Calculated properties

Formula, Space group, Method, K_0 [GPa]
HfWNb2Si4, Pm, PET-OMat-S (machine-learned potential), 183
CuZnO2, P-4m2, SevenNet-l3i5 (machine-learned potential), 121
BeZn2S2Se, Imm2, PET-MAD-S 1.6 (machine-learned potential), 75
InB4AlSb6, Cm, PET-OMAD-S (machine-learned potential), 73
zinc blende Si0.5Ge0.5, F-43m, LDA, 84
ordered GaP0.5As0.25Sb0.25, Cm, GFN1-xTB (tight binding), 62
Cu2Co3Ni3, P4mm, MACE-MPA-0 (machine-learned potential), 182
Ti2Al3C4, P63/mmc, PET-OMAD-S (machine-learned potential), 198
IrCuAl2, P4/mmm, PET-OMat-S (machine-learned potential), 159
ordered Sn0.25Si0.75O2, Pmmm, MACE-MPA-0 (machine-learned potential), 246
HfTaO4, P21/c, SevenNet-0 (machine-learned potential), 201
WCrGa8, C2/m, PET-OMat-S (machine-learned potential), 104